Simulation summary

## Si2N2O, N PKA, sinoite lattice with c < b < a, 3-fold Si-coordinated site, cell size 200 atoms, temperature 0 K, [-0.17 1 -0.64] knock-on, 54° off the vector to a bonded neighbour, Si atom 1.0 Å ahead with a lateral offset of 1.4 Å
r²SCAN molecular dynamics results
maximum kinetic energy of any atom other than the PKA at a recoil energy of 11.9 eV: 1.0 eV
maximum kinetic energy of any atom other than the PKA at a recoil energy of 14.3 eV: 1.2 eV
maximum kinetic energy of any atom other than the PKA at a recoil energy of 15.7 eV: 1.6 eV
maximum kinetic energy of any atom other than the PKA at a recoil energy of 17.2 eV: 1.1 eV

## slab model of the antipolar orthorhombic Pbca Hf0.5Zr0.5O2 (211) surface (free-standing, 5 cation layers), orientation given for a 10.0 Å × 5.2 Å × 5.1 Å cell, alternating hafnium and zirconium planes, biaxial strain ε = -1.5%, bare surfaces
one-shot HSE06 on r²SCAN+rVV10 orbitals and geometries results
remark: not checked against measurements; the k-mesh can miss a band edge
electron affinity E_ea of the termination with the higher vacuum energy, using the bulk conduction band edge: 2.65 eV
E_vac − E_CBM(bulk) at the face with the lower vacuum level: 2.59 eV

## TiO2:C (rutile, 1 C_Ti in 16 f.u.), stress-free, space group Cm, the ideal rutile cell's axes a ≤ b
PBEsol results
remark: not checked against measurements; undoped rutile TiO2 comes out much too soft; includes local shifts around the defects
polar displacement parallel to a averaged over titanium sites: 0.008 angstrom
average polar displacement of Ti along b: 0.041 angstrom
average Ti polar off-centering along c: 0.000 angstrom

## ferroelectric o-phase (Pca21) Hf0.5Zr0.5O2 (001) layer between two grounded Mo (110) contacts, 8 cation planes, ordered alloy, bcc Mo strained to fit the film, single-domain abrupt model, P vs cubic fluorite, P↑ (bottom to top), one added H atom between cation planes 3 and 4 from the bottom, one per 79 Å², zero net charge, planes counted from the interface that P points away from
r²SCAN+rVV10 results
remark: not checked against measurements
DOS(E_F) of cation plane 7: 0.0088 per eV per cation
DOS(E_F) of cation plane 8: 0.16 per eV per cation

## bixbyite In2O3, Al_In-Zn_In, charge 0, spin 1/2, on the In site with 6 O at a mean 2.18 Å and the In site with 6 O at a mean 2.19 Å, about C1 symmetry, nucleus: O with 1 Al at 1.99 Å and 2 In at 2.24 to 2.35 Å, with the most spin
r²SCAN on HSE06 geometries results
remark: a lower, rearranged state exists; in a test radical the isotropic part was over 25% off the all-electron value
¹⁷O Fermi contact term: -88.7 MHz
anisotropic ¹⁷O hyperfine coupling constant b (A∥ = a + 2b): -107 MHz

## hydroxylated α-Al2O3(0001) (15.3 bridging OH/nm²), band of the antisymmetric C-H stretch of CH3 bonded to Si (6 modes per cell) at the reacting site before the step O-SiMe3* + TiCl4 → O-TiCl3* + SiMe3Cl (earlier: SiMe3(NMe2) binds at O-H and loses NMe2 as HNMe2), lateral cell size 1.4 nm²
r²SCAN+rVV10 results
remark: such values missed their lab check in r2SCAN+rVV10
lowest harmonic frequency in the band: 3071 cm⁻¹
harmonic wavenumber of the highest mode in the band: 3098 cm⁻¹

## 4H-SiC (space group P63mc), As on Si's site next to interstitial F, 4H polytype, charge 0, on the Si site with 4 C at 1.88 to 1.89 Å, atom: C with 3 Si at 1.85 to 1.96 Å, 1 As at 1.95 Å and 1 F at 2.26 Å, 2.0 Å from the defect
r2SCAN results
C Bader charge q (ground state): -2.16 e
change in C Bader charge relative to the perfect crystal: 0.57 e

## Ni on Si's site near the interface of pseudomorphic Si0.75Ge0.25 on Si(001), 2.1 Å into the Si0.75Ge0.25 from interface 1, site bonded to 4 Si
HSE06 results
remark: one site in one model
effective Hubbard correlation energy U of the defect at charge 0: 0.59 eV
effective Hubbard correlation energy U of the defect at charge -1: 0.38 eV

## amorphous form of InGaZnO4, In atom (bonded to 6 O; 3.71 Å from the defect) at an O vacancy with one H 2.3 Å away (charge +1; as H on metal; the missing O was bonded to 1 In, 1 Ga and 2 Zn; the metals nearest to the vacant site are Ga at 2.0 Å, Zn at 2.2 Å, Zn at 2.4 Å, In at 3.0 Å and Ga at 3.1 Å)
r2SCAN results
remark: such values missed their lab check, which had only other elements; a learned potential made the glass
C_Q(¹¹⁵In): -154 MHz
quadrupolar asymmetry parameter η_Q: 0.34

## a-In–Ga–Zn–O with cation ratio In:Ga:Zn = 1:4:1, O atom (bonded to 1 In and 2 Ga at 1.86 to 2.12 Å), quenched structure 8, no defects
HSE06 on r²SCAN geometries results
remark: such values missed their lab check; a learned potential made the glass
¹⁷O quadrupolar coupling constant C_Q: 6.56 MHz

## combined attack of HF and H3O⁺ in water that cleaves the Ta–N bond of the oxidized tantalum nitride surface model TaO(OH)2-NHTaO(OH)2, 3 additional explicit water molecules, 1 M preassociated etchant, incoming ligand binds to the metal first
ωB97M-V/C-PCM//B3LYP-D4 results
remark: this method missed its lab check; includes the metal's uptake of water; the metal may hold too few waters; forms with a further bridge, which can be much lower, were left out
complexation free energy at 25 °C (reactant complex minus separated reactants): -182.2 kJ mol⁻¹
Gibbs energy at 25 °C of the second transition state, where the tantalum–nitrogen bond breaks, referenced to infinitely separated reactants: -165.1 kJ mol⁻¹
free energy of the product complex with respect to the isolated reactants at 25 °C: -303.6 kJ mol⁻¹

## single Pt adatom on a pseudomorphic Ru monolayer on Pt(111)
PBEsol results
remark: the added element's arrangement is assumed
nearest Ru neighbor distance in the transition-state geometry of the most favorable hop: 2.41 angstrom
transition-state height above the clean surface's topmost atom, for the lowest-barrier hop: 1.76 angstrom
Bader charge at the transition state of the lowest-barrier hop: -0.36 e
absolute Hirshfeld spin moment of the adatom at the saddle point of the easiest hop: 0.00 μB